Calculated properties

WAu5ZnPd (space group #42) / TM (remark: doubtful: it includes the strain energy of another functional's geometry) / energy of mixing from WAu5Pd2 and WAu5Zn2 in the Fmmm structure -22.80 meV/atom